DFT results

Compound	Space group	Case	Method	Computed lowest direct band-gap energy E_dir [eV]
Mg3ZnS2Se2	P3m1	fixed Cd3ZnS2Se2 cell	mBJ	3.330
HgSiNP	P3m1	-1.5% uniaxial strain along [11-20]	HSE06+D3(BJ)	0.838